Calculated properties

crystal & space group & lab value & functional & remark & magnetic moment [μ_B/atom] \\
\hline
tetragonal ZnBeS$_2$ & I$\bar{4}$2d, tetragonal & - & DFT (r2SCAN) & - & 0.00 \\
orthorhombic BaCrSe$_2$ & Pnma, orthorhombic & - & DFT (PBE) & - & 0.00 \\
tetragonal MnU$_2$O$_6$ & I4/mmm, tetragonal & - & r²SCAN+U & - & 0.78 \\
tetragonal LaPtAl$_4$Si$_2$ & P4/mmm, tetragonal & - & DFT (PBE) & - & 0.00 \\
monoclinic (P$_3$N$_3$Br$_6$)(Br$_2$) & Cm, monoclinic & - & r²SCAN+D4 & - & 0.00 \\
RuIr2S4 & C2/m & - & DFT (r2SCAN) & the magnetic order is undecided & 0.00 \\
monoclinic InSb$_2$S$_4$Cl & C2/m, monoclinic & - & DFT (PBE) & - & 0.00 \\
monoclinic Fe$_4$B & P2$_1$/c, monoclinic & Fe4B (amorphous): saturation moment per atom = 1.66 μB & DFT (r2SCAN) & - & 2.00 \\
triclinic CrZrF$_6$ & P$\bar{1}$, triclinic & - & r²SCAN+rVV10 & - & 0.00 \\
monoclinic RbFe(O$_2$)(S$_2$O$_6$) & P2/m, monoclinic & - & r²SCAN+U & - & 0.00 \\
BaSrBiS4 & P21 & - & r²SCAN+rVV10 & - & 0.00 \\
trigonal In$_4$PbBi$_4$ & P3m1, trigonal & - & DFT (r2SCAN) & - & 0.00 \\
CaMn2(OH)8 & I41/a & - & r²SCAN+U+rVV10 & - & 0.00 \\
cubic ZnS & Pm$\bar{3}$n, cubic & - & r²SCANh & - & 0.00 \\
rhombohedral Mg$_2$HgF$_6$ & R3, rhombohedral & - & hybrid DFT (HSE06) & - & 0.00 \\
FeGa2Se4 & P-42m & - & DFT (r2SCAN) & - & 0.00 \\
orthorhombic Ta$_3$O$_7$F & Cmm2, orthorhombic & - & DFT (r2SCAN) & - & 0.00 \\
zinc blende ZnTe & - & - & r²SCANh & - & 0.00 \\
tetragonal ordered K$_{1.5}$Na$_{0.5}$O & P4$_2$/mcm, tetragonal & - & DFT (r2SCAN) & - & 0.00 \\
Ac2AlTiO6 & C2/m & - & r²SCAN+U & - & 0.10 \\
beta-LuBO$_3$ & - & - & hybrid DFT (HSE06) & - & 0.00 \\
triclinic CaCO$_3$ & P$\bar{1}$, triclinic & - & r²SCAN+rVV10 & - & 0.00 \\
tetragonal LiHoAs$_2$ & P4/nmm, tetragonal & - & DFT (PBE) & 4f moments left out & 0.00 \\
tetragonal EuNb$_2$Si$_2$C & P4/mmm, tetragonal & - & DFT (r2SCAN) & - & 1.11 \\
tetragonal Ta$_6$Ni$_7$Ga$_6$ & P$\bar{4}$m2, tetragonal & - & DFT (PBE) & - & 0.00 \\
tetragonal NaCu$_2$Sb$_2$ & I4/mmm, tetragonal & - & r²SCAN+rVV10 & - & 0.00 \\
rhombohedral KAu(CN)$_2$ & R$\bar{3}$m, rhombohedral & - & DFT (r2SCAN) & - & 0.00 \\
ilmenite CdTiO$_3$ & - & - & vdW-DF-cx & - & 0.00 \\
CaFeSi2O6 & C2/c & - & r²SCAN+U & - & 0.00 \\
monoclinic KNa$_2$Zn$_3$Sb$_3$ & Cm, monoclinic & - & HSEsol & - & 0.00 \\
tetragonal KI$_3$ & P4/mmm, tetragonal & - & DFT (r2SCAN) & - & 0.00 \\
zinc blende MgSe & F$\bar{4}$3m, cubic & - & r²SCAN+rVV10 & - & 0.00 \\